Computed values

* hexagonal Nb₄C₂SiGe (space group P6̄m2, no. 187), (112̄0) slab, 6.4 Å film: r²SCAN+D3(BJ) work function 3.98 eV
* HfPt2, (101) film, about 13 Å thick ({301} on the underlying tetragonal axes), with Ni for the outermost Pt: HISS+SOC work function 4.24 eV
* tetragonal PdCuZnAl (space group P4mm, no. 99), (110) slab, 10.7 Å film: TASK work function 4.47 eV
* HfAu2Zn (space group Fm-3m), (110) surface, 9.2 Å film: r²SCAN+SOC work function 4.59 eV
* CaHgSn (space group P63mc), (10-10) surface, 16.6 Å film: r²SCAN+SOC work function 4.20 eV
* TaNb2Mo3 (space group P4/mmm), (101) surface, 9.1 Å film: HSE06 work function 3.66 eV
* IrCo2Al (space group P4/mmm), (110) surface, 3.7 Å film: PBEsol work function 4.86 eV
* hexagonal Ca₃AuIn₃Ge₂ (space group P6̄2m, no. 189), (101̄0) slab, 12.7 Å film: r²SCAN+SOC work function 3.19 eV